- monoclinic MgCd₃Hg₂S₆ [Cm, #8], Ga substituting for Hg (GaHg) (site 1 of 2), 1 out of 6: r2SCAN meta-GGA a 13.65 angstrom, lattice constant b 4.159 angstrom, unit cell dimension c 11.66 angstrom, mean dopant–neighbour distance over the 4 closest atoms 2.318 angstrom, ΔV_atom/V_atom -0.474 %
- monoclinic AgVF₆ [C2/m, #12]: DFT (PBEsol) a 9.551 angstrom, lattice constant b 5.855 angstrom, unit cell dimension c 5.546 angstrom
- Fe4RhNi3 [Pmma], Pd substituting for Rh, 1 in 4: r2SCAN meta-GGA (remark: doubtful: the cells may differ in a second way, such as a distortion that only some of them made, so their differences needn't come from the stated change) a 8.360 angstrom, lattice constant b 5.193 angstrom, unit cell dimension c 4.360 angstrom, mean dopant–neighbour distance over the 12 closest atoms 2.576 angstrom
- HfS₂ (hafnium disulphide), N substituting for S (NS) in a sheet, 1 out of 24: r2SCAN meta-GGA a 3.622 angstrom, height difference Δz between the highest and lowest atoms 2.967 angstrom, mean dopant–neighbour distance over the 3 closest atoms 2.040 angstrom, per-atom area change ΔA/A_0 -1.484 %